formula & space group & theory & min. optical phonon freq. at Γ (imag. as negative) [1/cm] \\
\hline
PbGeO₄ & I4₁md, tetragonal & MACE-MPA-0 (machine-learned potential) & 13.23 \\
TaNb₂WP₄ & R3m, rhombohedral & PET-OMAD-S (machine-learned potential) & 74.72 \\